Calculated properties

| formula | system | functional | remark | result |
|---|---|---|---|---|
| elementary step CH3C(C)C(CH)CH2* + * → CH3C(C)C(C)CH2* + H* on Ru(10-15) | - | r²SCAN+rVV10//rev-vdW-DF2 | not checked against measurements | reaction energy (each species adsorbed separately) -0.87 eV |
| decomposition of HCOOH* to CHOH* + O* over Mo(110) in the presence of coadsorbed cyclopentadienyl (Cp) at 2.3 nm⁻² | periodic surface cell of 1.75 square nanometres | optB88-vdW//rev-vdW-DF2 | not checked against measurements | reaction energy (each species adsorbed separately) -1.29 eV |
| non-crystalline SiO2 with 4.1 surface OH groups per square nanometer | reaction O-[C4H12NSi]* + MoCp2H2 → O-MoH(C5H5)2* + [C4H12NSi]H (MoCp2H2 = bis(cyclopentadienyl)dihydridomolybdenum) at a full inhibitor layer of bis(dimethylamino)dimethylsilane (bound by SiMe2(NMe2)2 + H* → SiC4H12N* + C2H7N; 2.1 per nm²), less one molecule per cell,, 1.45 nm² periodic slab model | optB88-vdW//r²SCAN+rVV10 | not checked against measurements; one patch of a glass that a learned potential made; the reference layer relaxed to a lower form; the slab has a lower form | reaction energy (from the separated reactants to the adsorbed products) 0.33 eV; reaction energy (from the separated reactants to the separated products) 1.26 eV |
| elementary step (CH3)3CNH2* + * → CH3C(CH2)(CH3)NH2* + H* on Ir(111) | - | RPBE//rev-vdW-DF2 | not checked against measurements | reaction energy (each species adsorbed separately) 0.06 eV |
| pristine W(110) | reaction Mo(NMe2)4 → Mo(NMe2)3* + NMe2* (Mo(NMe2)4 = tetrakis(dimethylamido)molybdenum) at a full inhibitor layer of butanethiol (bound by BuSH → C4H9* + S* + ½ H2; 2.7 per nm²), 1.48 nm² periodic slab model | r²SCAN+rVV10 | not checked against measurements; the inhibitors move aside, over an unknown barrier | reaction energy (from the separated reactants to the adsorbed products) -0.51 eV |
| elementary step SiHCl3* → SiHCl2* + Cl* over the silicon-terminated (021) facet of C49-phase TiSi2 (axis convention a < c < b) | - | optB88-vdW//rev-vdW-DF2 | not checked against measurements | reaction energy (each species adsorbed separately) -1.14 eV |
| amorphous Si3N4, surface groups: 4.3 NH2/nm² + 4.3 NH/nm² | reaction N-H* + HfCp2Cl2 → N-Hf(C5H5)2Cl* + HCl (HfCp2Cl2 = dichlorobis(cyclopentadienyl)hafnium) at a full inhibitor layer of acetylacetone (enol) (bound by Hacac + NH2* → C5H7O2* + NH3; 3.4 per nm²), less one molecule per cell,, 1.16 nm² periodic slab model | rev-vdW-DF2//r²SCAN+rVV10 | not checked against measurements; its edge-sharing tetrahedra may be unusually reactive; one patch of a glass that a learned potential made; the slab has a lower form | reaction energy (from the separated reactants to the separated products) 2.24 eV |
| elementary step cyclo[CH2CH2CH2CH2CH2]* → cyclo[CH2CH2CH2CH2CH]* + H* over Si-terminated PtSi(011) (lattice parameters b < a < c) | - | r²SCAN+rVV10//rev-vdW-DF2 | not checked against measurements | reaction energy (each species adsorbed separately) -1.40 eV |